Calculated properties

We ran PBE on Cd2 Mg1 O4 Sn1 (space group Pmm2) (+1.6% (001) biaxial strain) and found that its E<sub>strained</sub> − E<sub>unstrained</sub> is 2.264 meV/atom and its average in-plane stress (tensile positive) is 1.390 GPa.

When NbW3S7Se (space group Pm) (+2% biaxial strain in the (001) plane) is calculated with GFN1-xTB (tight binding), the E<sub>strained</sub> − E<sub>unstrained</sub> is 8.574 meV/atom and the average in-plane stress (tensile positive) is 3.703 GPa.

When Cd2 Hg1 Te3 (space group I-4m2) (-2.4% biaxial strain in (001), no Poisson relaxation) is calculated with PET-OMAD-S (machine-learned potential), the E<sub>strained</sub> − E<sub>unstrained</sub> is 11.18 meV/atom and the average in-plane stress (tensile positive) is -2.303 GPa.

When Mg6 Se1 Te5 (space group Cmmm) (+1.6% (001) biaxial strain) is calculated with LDA, the E<sub>strained</sub> − E<sub>unstrained</sub> is 4.325 meV/atom and the average in-plane stress (tensile positive) is 1.672 GPa.

We ran SevenNet-0+D3(BJ) (machine-learned potential) on ordered GaTe<sub>0.5</sub>Se<sub>0.5</sub> (space group P-6m2) (uniaxially strained by -2.4% along [11-20], zero transverse strain) and found that its E<sub>strained</sub> − E<sub>unstrained</sub> is 3.091 meV/atom and its tension-positive uniaxial stress is -1.564 GPa.

When ordered Sn<sub>0.125</sub>Ge<sub>0.125</sub>Si<sub>0.75</sub> (space group R3m) (+3.6% biaxial strain in (0001), no Poisson relaxation) is calculated with SevenNet-0 (machine-learned potential), the E<sub>strained</sub> − E<sub>unstrained</sub> is 27.91 meV/atom and the average in-plane stress (tensile positive) is 5.130 GPa.

We ran PET-OMAD-S (machine-learned potential) on ordered W<sub>0.5</sub>Mo<sub>0.5</sub> (space group P2/m) (+3% biaxial strain in (001), no Poisson relaxation) and found that its E<sub>strained</sub> − E<sub>unstrained</sub> is 50.72 meV/atom and its average in-plane stress (tensile positive) is 16.40 GPa.

When Sr2HfTiO6 (space group Fm-3m) (+1% biaxial strain in the (001) plane) is calculated with PBEsol, the E<sub>strained</sub> − E<sub>unstrained</sub> is 2.884 meV/atom and the average in-plane stress (tensile positive) is 3.759 GPa.